Zn11Sn3Ge4Sb2Te10 (I-4m2)
functional: HSE
computed energy gap: 0.3 eV

cerium tantalum nitride (Pnma), (121)-oriented surface
functional: r²SCAN
surface energy γ: 1.5 J/m2

niobium dioxide (P-1)
functional: r²SCANh
computed energy gap: 0.8 eV
lab value: NbO2 (I41/a): band gap 0.88 eV

Ag1 Cu2 Ir1 (P-6m2)
functional: r²SCAN
mass density: 12.87 g/cm³
energy above the convex hull of competing phases: 142 meV per atom
cohesive energy: 4.30 eV atom⁻¹
N(EF): 0.54 per eV per atom

Mn(O2)(SO4)·7H2O (P-1)
functional: r²SCAN+U+rVV10
volume: 9 A^3/atom

Na2Mn2GeO5 (Pnma)
functional: HSE
computed minimum direct band gap: 1.88 eV

Ge1 Li1 Ru1 (Cmcm)
functional: r²SCAN
rigidity modulus: 75 GPa
modulus of elasticity: 190 GPa

scandium(III) telluride (R-3c)
functional: HSE
computed minimum direct band gap: 1.16 eV

Be1 N2 Ti1 (P-4m2)
functional: r²SCAN+rVV10
net spin moment: 0.0 μB/atom

Hg3 K6 Pb1 Sn2 (Cmcm)
functional: r²SCAN+rVV10
remark: without spin-orbit coupling
computed energy gap: 0.0 eV

forsterite (magnesium orthosilicate)
functional: r²SCAN
ΔHf: -3.1 eV atom⁻¹
lab value: formation enthalpy -520.53 kcal/mol, or -3.2246 eV/atom (298 K)

Rh4 Sb1 Te3 (P1)
functional: r²SCAN
rigidity modulus: 54 GPa
modulus of elasticity: 140 GPa

Rh2 Se4 Sr1 (Pnma)
functional: r²SCAN
computed minimum direct band gap: 0.62 eV

O5 Sn1 V2 (Cmcm)
functional: r²SCAN+U+rVV10
net spin moment: 0.0 μB/atom

Cr1 Hf3 N5 (P-6m2)
functional: r²SCAN
mass density: 9.32 g/cm³
energy above the convex hull of competing phases: 304 meV per atom
cohesive energy: 6.51 eV atom⁻¹

Fe2 Mn1 Ru1 (P4/mmm), (111)-oriented surface
functional: r²SCAN
E_vac − EF: 4.7 eV